Computed values

| crystal | theory | remark | log10 of the reverse rate constant in s⁻¹ at 300 °C, per site at unit coverages |
|---|---|---|---|
| reaction Mo((CH3)3CN)* → Mo(CH3C(CH2)(CH3)N)* + H* on Mo(110) | harmonic transition-state theory on RPBE//rev-vdW-DF2 | the barrier may be too low, as DFT didn't follow the whole path | 5.9 |
| cyclo[C(C(C)(CH<sub>2</sub>))CCHC(CH<sub>2</sub>)CHCH]_ad + O_ad → cyclo[C(C(C)(CH<sub>2</sub>))CCC(CH<sub>2</sub>)CHCH]_ad + OH_ad on the (10-15) surface of Ru | harmonic transition-state theory on optB88-vdW//rev-vdW-DF2 | the same calculation in rev-vdW-DF2 missed its lab check on barriers | 2.0 |